DFT results

Task: estimate the HSE06 on r2SCAN geometries result for an In atom (neighbours O at 2.07, 2.10, 2.13, 2.16 and 2.32 Å; nearest metal Zn at 2.97 Å; 4.09 Å from the defect) at an O vacancy holding two H (charge +1; as one H on metal and a hydroxyl; the missing O was bonded to 1 In, 1 Ga and 1 Zn; nearest metals Ga at 1.7 Å, Zn at 2.0 Å, Zn at 2.9 Å, In at 3.0 Å and In at 3.6 Å) in amorphous InGaZnO4 of low density (5.24 g/cm³) (remark: a learned potential made the glass).
Answer: s-orbital spin population in the atom's PAW sphere 0.009 electrons, np↑ − np↓ within the atomic PAW sphere 0.003 electrons and spin-up minus spin-down d occupation in the atom's PAW sphere 0.000 electrons